First-principles data

formula & system & method & remark & result \\
\hline
polar orthorhombic Hf₀.₅Zr₀.₅O₂ (space group 29) with cation-site Gd at 6.25% and compensating O vacancies on 1.56% of the O sublattice & (111)-oriented film, ε = 0% (biaxial), one Hf₁₅Zr₁₅Gd₂O₆₃ special quasirandom structure, monodomain, x1 along the long cell axis, x3 along P referenced to fluorite & r2SCAN+rVV10 & not checked against measurements & piezoelectric modulus e33 -1.45 C/m²; piezoelectric modulus e31 -1.34 C/m²; piezoelectric modulus e32 -1.61 C/m²; piezoelectric modulus e15 -0.19 C/m²; piezoelectric modulus e24 0.66 C/m² \\
Mg/Zr co-substituted wurtzite AlN with cation-site fractions of 8.33% Mg and 8.33% Zr & 0 GPa, Al₄₀Mg₄Zr₄N₄₈ quasirandom supercell, single configuration, one polar domain & r2SCAN & not checked against measurements & piezoelectric modulus e33 1.85 C/m²; piezoelectric modulus e31 -0.64 C/m²; piezoelectric modulus e15 -0.31 C/m²; effective piezoelectric stress coefficient e31,f of a clamped film -1.33 C/m² \\
polar orthorhombic (Pca21) Hf0.5Zr0.5O2 with Ge on 3.12% of the cation sites and Ti on 3.12% of the cation sites & stress-free, one quasi-random Hf15Zr15GeTiO64 cell, single domain, axis 1 the long one and 3 along the polarization as counted from fluorite & LDA & not checked against measurements & piezoelectric modulus e33 -1.78 C/m²; piezoelectric modulus e31 -1.81 C/m²; piezoelectric modulus e32 -1.76 C/m²; piezoelectric modulus e15 -0.31 C/m²; piezoelectric modulus e24 0.87 C/m² \\
polar orthorhombic ZrO₂ (space group 29) with cation-site Yb at 18.8% and compensating O vacancies on 4.69% of the O sublattice & at zero stress, single quasirandom Zr₂₆Yb₆O₆₁ supercell without domain walls, tensor axes: 1 long axis, 3 along P (P = 0 in fluorite) & LDA & not checked against measurements; the polar phase is strongly distorted; functionals disagree widely & piezoelectric modulus e33 -0.24 C/m² \\
Mg-doped wurtzite ZnO with Mg on 33.3% of cation sites & (0001) film, equibiaxial strain -1%, one SQS realization (Zn₃₂Mg₁₆O₄₈), single polarization domain & r2SCAN & not checked against measurements & piezoelectric modulus e33 1.23 C/m²; piezoelectric modulus e31 -0.68 C/m²; piezoelectric modulus e15 -0.51 C/m²; effective piezoelectric stress coefficient e31,f of a clamped film -1.29 C/m² \\
ZrO₂ in the polar orthorhombic Pca2₁ phase with Y on 6.25% of the cation sublattice, layered by filling adjacent cation planes ⊥ b in turn, and charge-compensating vacancies on 1.56% of O sites & fully relaxed Zr₃₀Y₂O₆₃ supercell, single-domain, x_1 along the long axis and x_3 along P, with P referenced to fluorite & HSE06 & not checked against measurements & piezoelectric modulus e33 -1.38 C/m²; piezoelectric modulus e31 -1.79 C/m²; piezoelectric modulus e32 -1.78 C/m²; piezoelectric modulus e15 -0.29 C/m²; piezoelectric modulus e24 0.62 C/m² \\
polar orthorhombic (Pca21) ZrO2 with Ga on 6.25% of the cation sites and compensating vacancies on 1.56% of the O sites & (001) film at 0% biaxial strain, one quasi-random Zr30Ga2O63 cell, single domain, axis 1 the long one and 3 along the polarization as counted from fluorite & LDA & not checked against measurements & piezoelectric modulus e33 -1.32 C/m²; piezoelectric modulus e31 -0.27 C/m²; piezoelectric modulus e32 -1.68 C/m²; piezoelectric modulus e15 -0.05 C/m²; piezoelectric modulus e24 1.10 C/m² \\
Zn-doped wurtzite BeO with Zn on 33.3% of cation sites & 0 GPa, Be₃₂Zn₁₆O₄₈ quasirandom supercell, single configuration, one polar domain & r2SCAN & not checked against measurements & piezoelectric modulus e33 0.60 C/m²; piezoelectric modulus e31 -0.36 C/m²; piezoelectric modulus e15 -0.21 C/m²; effective piezoelectric stress coefficient e31,f of a clamped film -0.55 C/m² \\
w-Zn₀.₆₇Mg₀.₃₃O containing uncompensated V_O at 6.25% of the O sites & 0 GPa, Zn₃₂Mg₁₆O₄₅ quasirandom supercell, single configuration, one polar domain & LDA & not checked against measurements & piezoelectric modulus e33 1.40 C/m²; piezoelectric modulus e31 -0.57 C/m²; piezoelectric modulus e15 -0.40 C/m²; effective piezoelectric stress coefficient e31,f of a clamped film -1.33 C/m² \\
wurtzite GaN with Gd on 33.3% of the cation sites & (0001) film at +2% biaxial strain, one quasi-random Ga32Gd16N48 cell, single domain & r2SCAN & not checked against measurements & piezoelectric modulus e33 1.85 C/m²; piezoelectric modulus e31 -0.50 C/m²; piezoelectric modulus e15 -0.21 C/m²; effective piezoelectric stress coefficient e31,f of a clamped film -1.42 C/m² \\
polar orthorhombic Hf₀.₅Zr₀.₅O₂ (space group 29) with cation-site Mg at 3.12% and compensating O vacancies on 1.56% of the O sublattice & at zero stress, single quasirandom Zr₁₆Hf₁₅MgO₆₃ supercell without domain walls, tensor axes: 1 long axis, 3 along P (P = 0 in fluorite) & HSE06 & not checked against measurements & piezoelectric modulus e33 -1.19 C/m²; piezoelectric modulus e31 -1.78 C/m²; piezoelectric modulus e32 -1.54 C/m²; piezoelectric modulus e15 -0.30 C/m²; piezoelectric modulus e24 0.57 C/m² \\
polar orthorhombic HfO₂ (space group 29) with cation-site Mn at 6.25% and compensating O vacancies on 3.12% of the O sublattice & at zero stress, single quasirandom Hf₃₀Mn₂O₆₂ supercell without domain walls, tensor axes: 1 long axis, 3 along P (P = 0 in fluorite) & LDA & not checked against measurements & piezoelectric modulus e33 -1.28 C/m²; piezoelectric modulus e31 -1.12 C/m²; piezoelectric modulus e32 -1.33 C/m²; piezoelectric modulus e15 -0.13 C/m²; piezoelectric modulus e24 0.60 C/m² \\
Ca/Ge co-substituted wurtzite GaN with cation-site fractions of 25% Ca and 25% Ge & 0 GPa, Ga₂₄Ca₁₂Ge₁₂N₄₈ quasirandom supercell, single configuration, one polar domain & r2SCAN & not checked against measurements & piezoelectric modulus e33 1.05 C/m²; piezoelectric modulus e31 -0.40 C/m²; piezoelectric modulus e15 -0.19 C/m²; effective piezoelectric stress coefficient e31,f of a clamped film -0.84 C/m² \\
Ca/Ti co-substituted wurtzite Al₀.₇₅Sc₀.₂₅N with cation-site fractions of 8.33% Ca and 8.33% Ti & 0 GPa, Al₂₈Sc₁₂Ti₄Ca₄N₄₈ quasirandom supercell, single configuration, one polar domain & LDA & not checked against measurements & piezoelectric modulus e33 2.74 C/m²; piezoelectric modulus e31 -0.74 C/m²; piezoelectric modulus e15 -0.27 C/m²; effective piezoelectric stress coefficient e31,f of a clamped film -2.78 C/m² \\
wurtzite ZnO with Mg on 50% of the cation sites, with the dopants filling adjacent basal planes in turn & stress-free, Zn24Mg24O48 cell, single domain & r2SCAN & not checked against measurements & piezoelectric modulus e33 1.51 C/m²; piezoelectric modulus e31 -0.62 C/m²; piezoelectric modulus e15 -0.45 C/m²; effective piezoelectric stress coefficient e31,f of a clamped film -1.47 C/m² \\
Ca/Si co-substituted wurtzite AlN with cation-site fractions of 25% Ca and 25% Si & 0 GPa, Al₂₄Ca₁₂Si₁₂N₄₈ quasirandom supercell, single configuration, one polar domain & r2SCAN+rVV10 & not checked against measurements; functionals disagree widely & piezoelectric modulus e33 1.00 C/m² \\
polar orthorhombic (Pca21) HfO2 with Ce on 12.5% of the cation sites & (111) film at 0% biaxial strain, one quasi-random Hf28Ce4O64 cell, single domain, axis 1 the long one and 3 along the polarization as counted from fluorite & r2SCAN+rVV10 & not checked against measurements & piezoelectric modulus e33 -1.51 C/m²; piezoelectric modulus e31 -1.48 C/m²; piezoelectric modulus e32 -1.35 C/m²; piezoelectric modulus e15 -0.17 C/m²; piezoelectric modulus e24 0.65 C/m² \\
polar orthorhombic (Pca21) HfO₂ with Sc on 9.38% of the cation sites and P on 9.38% of the cation sites & at zero stress, single quasirandom Hf₂₆Sc₃P₃O₆₄ supercell without domain walls, tensor axes: 1 long axis, 3 along P (P = 0 in fluorite) & HSE06 & not checked against measurements; functionals disagree widely & piezoelectric modulus e33 -0.52 C/m² \\
B-doped wurtzite AlN with B on 4.17% of cation sites & (0001) film, equibiaxial strain +1%, one SQS realization (Al₄₆B₂N₄₈), single polarization domain & PBEsol & not checked against measurements & piezoelectric modulus e33 1.77 C/m²; piezoelectric modulus e31 -0.57 C/m²; piezoelectric modulus e15 -0.24 C/m²; effective piezoelectric stress coefficient e31,f of a clamped film -1.14 C/m² \\
Y-doped wurtzite GaN with Y on 33.3% of cation sites & (0001) film, equibiaxial strain +1%, one SQS realization (Ga₃₂Y₁₆N₄₈), single polarization domain & PBEsol & not checked against measurements & piezoelectric modulus e33 2.11 C/m²; piezoelectric modulus e31 -0.63 C/m²; piezoelectric modulus e15 -0.28 C/m²; effective piezoelectric stress coefficient e31,f of a clamped film -1.81 C/m² \\
polar orthorhombic Hf₀.₅Zr₀.₅O₂ (space group 29) with cation-site Y at 6.25% and compensating O vacancies on 1.56% of the O sublattice & (001)-oriented film, ε = -2% (biaxial), one Hf₁₅Zr₁₅Y₂O₆₃ special quasirandom structure, monodomain, x1 along the long cell axis, x3 along P referenced to fluorite & LDA & not checked against measurements & piezoelectric modulus e33 -1.05 C/m²; piezoelectric modulus e31 -0.28 C/m²; piezoelectric modulus e32 -1.65 C/m²; piezoelectric modulus e15 0.08 C/m²; piezoelectric modulus e24 0.87 C/m² \\
polar orthorhombic HfO₂ (space group 29) with cation-site Y at 6.25% and compensating O vacancies on 1.56% of the O sublattice & at zero stress, single quasirandom Hf₃₀Y₂O₆₃ supercell without domain walls, tensor axes: 1 long axis, 3 along P (P = 0 in fluorite) & r2SCAN & not checked against measurements & piezoelectric modulus e33 -1.21 C/m²; piezoelectric modulus e31 -1.60 C/m²; piezoelectric modulus e32 -1.39 C/m²; piezoelectric modulus e15 -0.26 C/m²; piezoelectric modulus e24 0.59 C/m² \\
Ca/Si co-substituted wurtzite GaN with cation-site fractions of 4.17% Ca and 4.17% Si & 0 GPa, Ga₄₄Ca₂Si₂N₄₈ quasirandom supercell, single configuration, one polar domain & r2SCAN+rVV10 & not checked against measurements & piezoelectric modulus e33 0.81 C/m²; piezoelectric modulus e31 -0.44 C/m²; piezoelectric modulus e15 -0.33 C/m²; effective piezoelectric stress coefficient e31,f of a clamped film -0.66 C/m² \\
polar orthorhombic (Pca21) ZrO₂ with Sr on 6.25% of the cation sites and Mo on 6.25% of the cation sites & at zero stress, single quasirandom Zr₂₈Sr₂Mo₂O₆₄ supercell without domain walls, tensor axes: 1 long axis, 3 along P (P = 0 in fluorite) & LDA & not checked against measurements; functionals disagree widely & piezoelectric modulus e33 -2.34 C/m² \\